| Compound | Symmetry | Case | Functional | Remark | Result |
|---|---|---|---|---|---|
| CuInSn | P42/mmc | - | HSE06 | - | DOS within ~0.4 eV of EF 0.296 states/eV per atom |
| In | Cmcm | - | HSE06 | - | DOS within ~0.4 eV of EF 0.426 states/eV per atom |
| Ti3CoIr2Al6 | Cmmm | at 5 GPa | rev-vdW-DF2 | - | DOS within ~0.4 eV of EF 0.644 states/eV per atom |
| La3Bi6SbAs2 | C2/m | -1% biaxial strain in the (010) plane | r2SCAN+SOC | - | DOS within ~0.4 eV of EF 0.576 states/eV per atom |
| Li3CoNi5Ge3 | Imm2 | - | PBEsol | - | DOS within ~0.4 eV of EF 0.571 states/eV per atom; G_VRH 40.11 GPa; Hill-averaged Young's modulus 110.7 GPa; highest phonon frequency at q = 0 for the cell used in the calculation 487.1 cm⁻¹; excess enthalpy over a mechanical mixture of Fm-3m LiCo2Ge and Fm-3m LiNi2Ge 0.286 meV per atom; Poisson's ratio νH in the Hill approximation 0.380 |
| Nb3WO8 | Pm-3m | +1.6% uniaxial strain along [111] | r2SCAN | - | DOS within ~0.4 eV of EF 1.089 states/eV per atom; strain energy 0.929 meV per atom; uniaxial normal stress (compression negative) 2.387 GPa |
| MgFe2O3 | C2/m | - | N12 | not the ground state | DOS within ~0.4 eV of EF 0.637 states/eV per atom; maximum local spin moment 3.308 μ_B |
| Pt2AlGaGe2 | P-4m2 | - | LDA (VWN) | - | DOS within ~0.4 eV of EF 0.313 states/eV per atom |
| TaAgAl | Imma | - | PBEsol | - | DOS within ~0.4 eV of EF 0.557 states/eV per atom; highest phonon frequency at q = 0 for the cell used in the calculation 476.6 cm⁻¹ |
| ZnCd2Ge3As6 | C2 | - | vdW-DF-cx | - | DOS within ~0.4 eV of EF 0.187 states/eV per atom |
| TiMoGeC3 | P3m1 | -1.6% biaxial strain in the (0001) plane | OFR2 | - | DOS within ~0.4 eV of EF 0.200 states/eV per atom |
| monoclinic V6C5 | C2/m | - | PBEsol | - | DOS within ~0.4 eV of EF 0.469 states/eV per atom; G_VRH 189.6 GPa; Hill-averaged Young's modulus 455.9 GPa; Poisson's ratio νH in the Hill approximation 0.203; aggregate compressional wave velocity VP 9.348 km s⁻¹; vt (polycrystal) 5.709 km s⁻¹ |
| ordered Ba0.25Ca0.75Pb2 | R32 | - | r2SCAN | - | DOS within ~0.4 eV of EF 0.417 states/eV per atom |
| Ti2NbV3N6 | R3 | - | r2SCAN | - | DOS within ~0.4 eV of EF 0.567 states/eV per atom |
| Fe2Sb2O7 | C2/m | on the lattice of Fe2As2O7 | rMS-RPBEl | - | DOS within ~0.4 eV of EF 0.248 states/eV per atom; spin polarisation in the vicinity of the Fermi level -82.99 %; maximum local spin moment 3.686 μ_B |
| Mg5CdIr4Ag2 | I4/mmm | - | revTPSS | - | DOS within ~0.4 eV of EF 0.370 states/eV per atom |
| Ta3P5 | Cmcm | -1.5% biaxial strain in the (010) plane | r2SCAN | - | DOS within ~0.4 eV of EF 0.519 states/eV per atom; strain energy 5.316 meV per atom; average in-plane stress (σxx + σyy)/2 (tensile > 0) -2.916 GPa |
| BaRhGe3 | Fmm2 | - | LDA | - | DOS within ~0.4 eV of EF 0.437 states/eV per atom |
| CoRu3Sn8 | P422 | - | optB86b-vdW | - | DOS within ~0.4 eV of EF 0.675 states/eV per atom |
| La3LuAg4O4 | I4mm | - | r2SCAN | - | DOS within ~0.4 eV of EF 0.218 states/eV per atom |
| La2CuPtAu2Ge4 | C222 | - | r2SCAN+D3(BJ)+SOC | - | DOS within ~0.4 eV of EF 0.339 states/eV per atom |
| MoWTi2Si2Ge6 | C2 | - | GAM | doubtful: it relaxed to a cell whose proportions differ from the given one's by over 8% | DOS within ~0.4 eV of EF 0.463 states/eV per atom; excess enthalpy over a mechanical mixture of C2 WTiSiGe3 and C2 MoTiSiGe3 -0.365 meV per atom |
| Au4Ca4Bi3Sb | P-43m | - | r2SCAN | - | DOS within ~0.4 eV of EF 0.101 states/eV per atom; highest phonon frequency at q = 0 for the cell used in the calculation 192.2 cm⁻¹; excess enthalpy over a mechanical mixture of F-43m AuCaBi and F-43m AuCaSb 1.461 meV per atom |
| LuPd2Au | C2/m | - | HSE12s | - | DOS within ~0.4 eV of EF 0.190 states/eV per atom |